r²SCAN+rVV10 shifted to the HSE06 gap run on In2HfBr6 [R-3] finished: refractive index at 589 nm (E ⊥ c) = 2.35, refractive index nc at 589 nm = 2.27
r²SCAN+rVV10 shifted to the HSE06 gap run on Ra2AtBrF2 [P4mm] finished: refractive index at 589 nm (E ⊥ c) = 1.93, refractive index nc at 589 nm = 1.91
r²SCAN+rVV10 shifted to the HSE06 gap run on SnIBr [P3m1] finished: refractive index at 589 nm (E ⊥ c) = 2.75, refractive index nc at 589 nm = 2.64
r²SCAN shifted to the HSE06 gap run on MgPtSc2O6 [R-3] finished: refractive index at 589 nm (E ⊥ c) = 2.17, refractive index nc at 589 nm = 2.24